First-principles data

At the r²SCAN+D3(BJ) level, ZnBiI [Cmcm] (-0.8% uniaxial strain along [001]) shows a lowest ω_opt(Γ) (< 0 if imaginary) of 12.60 cm⁻¹.

According to r2SCAN, hexagonal delafossite CuO₂Sc has a lowest ω_opt(Γ) (< 0 if imaginary) of 48.86 cm⁻¹.

At the MACE-MPA-0 (machine-learned potential) level, Ta2Si [I4/mcm] (+2.4% uniaxial strain along [100], other dimensions held) shows a lowest ω_opt(Γ) (< 0 if imaginary) of 78.82 cm⁻¹.

According to MACE-MPA-0 (machine-learned potential), BaGa₂GeMn [P4/mmm, no. 123] (+2.4% equibiaxial strain in (100), other strain components zero) has a lowest ω_opt(Γ) (< 0 if imaginary) of 45.86 cm⁻¹.

At the r2SCAN level, Ag₂GeHgS₂SeTe [P1, no. 1] shows a lowest ω_opt(Γ) (< 0 if imaginary) of 20.44 cm⁻¹.

According to r2SCAN, K2SrSnTe4 [I-42m] (+1.5% uniaxial strain along [100], other dimensions held) has a lowest ω_opt(Γ) (< 0 if imaginary) of 48.64 cm⁻¹, an orientationally averaged electronic relative permittivity ε_r,∞ of 5.834 and a static refractive index n(0) averaged over directions of 2.415.

At the SevenNet-0+D3(BJ) (machine-learned potential) level, Cd₅Se₃Te₂ [Imm2, no. 44] (in the Hg₅Se₃Te₂ lattice) shows a lowest ω_opt(Γ) (< 0 if imaginary) of 26.55 cm⁻¹.

According to r2SCAN, ScGe [Cmcm] (+3% shear strain between [001] and [100]) has a lowest ω_opt(Γ) (< 0 if imaginary) of 115.2 cm⁻¹.